Calculated properties

1. ZnLi in Cmmm, No. 65: WC (remark: doubtful: it includes the strain energy of another functional's geometry) energy of mixing from Li and Zn in the P63/mmc structure -189.5 meV/atom